DFT results

When Zn₃Se₂Te (space group P-3m1) is calculated with PBE, the mean atomic volume is 21 Å3/atom.